Simulation summary

## SiCl₄* on CO-precovered Si-terminated t-WSi₂(112) (9.6 CO per nm²), lateral cell area: 1.24 nm²
rev-vdW-DF2 results
remark: the surface itself rearranges; the layer rearranges into a lower form than its reference; the layer has a lower arrangement that the search missed; the search may have missed a lower arrangement of the layer; may include a further rebuilding of the surface; the layer is metastable
net Bader charge of the adsorbate: 0.04 e
work function change upon adsorption, ΔΦ: -0.19 eV
harmonic ν_max of the adsorbate: 597 cm⁻¹